Simulation summary

gas-phase dissociative electron attachment e⁻ + SnH2Et → SnH2⁻ + C2H5 by B2GP-PLYP-D3(BJ)//ωB97X-D3(BJ) (remark: not checked against measurements) => thermochemical threshold Eth(0 K) 0.41 eV
O vacancy in amorphous In–Ga–Zn–O with a cation ratio In:Ga:Zn of 1:1:2, 162-atom sample no. 2, Fermi level at the conduction band minimum, against ½O2 by HISS (remark: a learned potential made the glass; not checked against measurements) => formation energy at the most stable site in charge state +2 3.33 eV, formation energy at the most stable site in charge state 0 2.96 eV
gaseous Fe(C2H4)(CO)3⁺, quartet, cation of: tricarbonyl(ethylene)iron by B2GP-PLYP-D3(BJ)//ωB97X-D3(BJ) (remark: a ground state's spin is unsure) => electronic energy of the doublet relative to the quartet -0.11 eV
gas-phase reaction AlMe2Cl(NHMe2) → AlMe2Cl + HNMe2 by ωB97M(2)//PBE0-D3(BJ) (remark: this method missed its lab check) => bond dissociation enthalpy at 298 K 135.3 kJ mol⁻¹